With PET-OMat-S (machine-learned potential), we obtain for Si substituting for Pd in TiPdGe (P31m, #157) (on 1 of 9 sublattice sites) a substitutional energy of 1.43 eV.
Calculations on NaTl2CrCl6 (P-3m1) with PET-OMat-S (machine-learned potential) yield a cell volume per atom of 30.3 A^3/atom.
With MS-B86bl, we obtain for Fe₆Al₂B (P6̄2m, #189) an average DOS within approximately ±0.4 eV of the Fermi level of 0.577 states/eV per atom, a near-E_F spin polarization of -39.23 % and a max. atomic spin moment m_s of 2.386 μ_B.
Calculations on BaRu₂Ge₂(100) surface (Fddd, #70) (7.9 Å thin film) with AM05 yield an average DOS within approximately ±0.2 eV of the Fermi level of 0.778 states/eV per atom.
With r2SCAN meta-GGA, we obtain for AgPd23Cu8B4 (P4mm) a lattice constant a of 7.917 angstrom and a c-axis lattice parameter of 7.951 angstrom.
With r2SCAN+SOC, we obtain for Ta2WMo3N4 (P4mm) (remark: doubtful: it includes the strain energy of another functional's geometry) a heat of formation of -0.66 eV/atom.
With r2SCAN+D3(BJ)-ATM, we obtain for K substituting for Na in Na₂B₂Se₇ (P1̄, #2) (on 1 of 8 sublattice sites) (remark: doubtful: the cell isn't fully relaxed) a substitutional energy of -0.52 eV.
Calculations on Au substituting for Ag (site 2 of 4) in AgVO3 (P1) (1 in 8) with HSE06 hybrid DFT (remark: doubtful: it includes the strain energy of another functional's geometry) yield a substitutional energy of 1.06 eV.